Simulation summary

At the HSE06-D3(BJ)//r2SCAN+rVV10 level, the etch step *GaCl2 + *N + HF(g) + HF(g) → *GaCl2-F + *N-H + HF(g), where F is shared with Ga and Ga (HF splitting its H-F bond over GaCl2 and N, with a second HF as the proton's relay) on GaN(0001) with three Cl for every four top Ga atoms (surface area of 1.05 nm² per cell) (remark: not checked against measurements; a higher saddle may lie on the way; other bonds change too; the polar slab has an unscreened field; the saddle covers only a later part of the step) shows an activation barrier relative to the adsorbed state of 1.88 eV, an ETS − E_separated reactants of 0.99 eV and an overall activation energy with desorption included, taken as the largest climb from any state to a later one of 1.88 eV.
According to r2SCAN+rVV10, the reaction Ga(CH3)3(g) + H* → Ga(CH3)2* + CH4(g) (exchange with a surface group; the two bonds swap partners) at a surface Ge atom on H-covered Ge(110) (1.36 nm² cell) (remark: not checked against measurements) has an activation barrier relative to the adsorbed state of 1.03 eV, an ETS − E(separated reactants) of 0.59 eV, an energy barrier of the reverse surface reaction, from adsorbed products of 1.82 eV and an overall reaction barrier, maximum energy rise from any state to a subsequent state, including product desorption of 1.03 eV.
According to rev-vdW-DF2 on r2SCAN+rVV10 geometries, the reaction Si-O + HCl → Si-Cl + H-O of one molecule with one Si-O bond in low-density amorphous SiO₂ (at the bond site of the lowest-energy saddle point identified) (remark: barely checked against measurements; the glass is a bond-switching model; probably about 0.2 eV too low, to judge by coupled cluster on molecules; the attacked bond doesn't fully break) has a transition-state energy above the molecule's lowest state beside the bond of 0.89 eV.
According to r2SCAN+rVV10, the etch step *HfF + HF(g) → *HfF-F + H (on 1 O), where F is shared with Hf (HF splitting its H-F bond; once the site has reacted with 1 HF) on m-HfO₂(001), clean surface (surface area of 1.06 nm² per cell) (remark: not checked against measurements; no saddle was found; the barrier from the intact adsorbed state is unknown; the surface is metastable, as it has a lower form) has an ETS − EIS of 0.00 eV.
According to RPBE//r2SCAN+rVV10, the reaction SiH4(g) + Cl* → SiH3* + HCl(g) (exchange with a surface group; the two bonds swap partners) at a surface Si atom on Cl-passivated Si(111) (in-plane supercell area of 1.15 nm²) (remark: not checked against measurements; a lower path may exist) has an energy barrier relative to the adsorbed reactants of 4.80 eV, a barrier height measured from the separated reactants of 4.85 eV, a reverse energy barrier from the product state before desorption of 4.06 eV and an effective barrier with desorption included (largest climb from any state to a later one along the reaction path) of 4.85 eV.
According to ωB97M-V//r2SCAN+rVV10, the reaction Si3H8(g) + H* → Si2H5* + SiH4(g) (exchange with a surface group; the molecule's Si atom gives one of its own H atoms to the leaving group, and takes the surface's) at a surface Sn atom next to Ge on H-covered Ge(001)-2×1 (A = 2.56 nm² per surface cell) (remark: not checked against measurements; a lower path may exist) has an activation barrier relative to the adsorbed state of 1.75 eV, an ETS − E(separated reactants) of 1.14 eV, an energy barrier of the reverse surface reaction, from adsorbed products of 2.02 eV and an overall reaction barrier, maximum energy rise from any state to a subsequent state, including product desorption of 1.75 eV.
At the HSE06-D3(BJ)//r2SCAN+rVV10 level, the reaction O-InMe(dmp)* + H2O → O-In(OH)(dmp)* + CH4 (co-reactant's ligand exchange; following O-H* + InMe2(dmp) → O-InMe(dmp)* + CH4; the grafted In is bonded to one O and one OH of the surface; dmp = 3-dimethylaminopropyl) on hydroxylated In₂O₃ (bixbyite) (111), 3.4 bridging OH/nm^2 (A = 1.78 nm² per surface cell) (remark: r2SCAN+rVV10 missed its lab check on barriers; a higher saddle may lie on the way; the barrier may be largely the molecule's release from another site; the saddle covers only part of the step) shows an activation barrier relative to the adsorbed state of 1.56 eV, an ETS − E(separated reactants) of 0.48 eV and an energy barrier of the reverse surface reaction, from adsorbed products of 1.25 eV.
At the r2SCAN+rVV10 level, the ligand transfer F* + AlCl(CH3)2 → Cl* + AlF(CH3)2, which hands Cl to a top Zr atom (originally bonded to 5 F and 3 O; already with 2 Cl in place of as many F) on F-covered monoclinic ZrO₂(-111), 18.0 F atoms/nm² (surface area of 1.33 nm² per cell) (remark: this method missed its lab check on barriers; the starting surface has a lower form; the surface is metastable, as it has a lower form) shows an activation barrier relative to the adsorbed state of 0.79 eV, an ETS − E_separated reactants of -0.67 eV and a transition-state energy relative to the adsorbed products of 0.35 eV.